formula, symmetry, system, method, result, experiment
Mg2C, Fm-3m, -1.2% uniaxial strain along [001], GW (G0W0@PBE), computed band gap E_g 1.18 eV, -
ordered SnS0.5Se0.5, "R-3m, #166", -, DFT (r2SCAN), volume per atom 25.9 Å³/atom, -
Mg2GeO4 (magnesium orthogermanate), "P-3m1, #164", -, DFT (PBE), compression modulus 107 GPa, Mg2GeO4 (phase not stated): bulk modulus = 179 GPa
Ba6ZrSnO2, P4/mmm, +2% uniaxial strain along [001], DFT-LDA, lattice parameter a 5.314 Å; unit-cell edge length c 11.02 Å; volumetric mass density 5.688 g/cm3; average nearest-neighbor distance 2.897 Å; minimum distance from Ba to its nearest neighbors 2.658 Å; maximum distance from Ba to its first-shell neighbors 2.840 Å, -
ordered TiSi0.5Ge1.5, "Pc, #7", -, revTPSS, computed band gap E_g 0.00 eV, -
Co-Ni-Al compound CoNiAl, "P3m1, #156", -, PET-OMat-S (machine-learned potential), elastic stiffness c44 71.10 GPa; polycrystalline Poisson's ratio ν (Hill average) 0.295; polycrystalline P-wave velocity 6.010 km s⁻¹; shear sound speed (polycrystalline) 3.238 km s⁻¹; θ_D from elastic constants 472.8 K, -
lead tin selenide PbSnSe2, "R-3m, #166", "+3.6% uniaxial deformation along [11-20], cell otherwise fixed", DFT (PBEsol), E_strain 10.15 meV/atom; uniaxial stress (tension positive) 3.161 GPa, -
ZrGeSiO6, "P2, #3", -, PW91, computed smallest valence-to-conduction band gap at the same k-point 4.692 eV, -
Cd4ZnSe2Te3, "Imm2, #44", -, DFT (r2SCAN), computed smallest valence-to-conduction band gap at the same k-point 1.070 eV, -
sodium cobalt aluminum oxide Na2CoAlO4, "C2/m, #12", "-2.4% uniaxial deformation along [001], cell otherwise fixed", DFT (PBEsol), computed smallest valence-to-conduction band gap at the same k-point 1.187 eV, -
NaYSeTe, "R3m, #160", in the unit cell of NaBiSeTe, WC, computed band gap E_g 1.41 eV, -
alpha-pentatantalum trisilicide, -, -, DFT-LDA, density of states N(E) averaged over approximately E_F ± 0.4 eV 0.361 states/eV per atom, -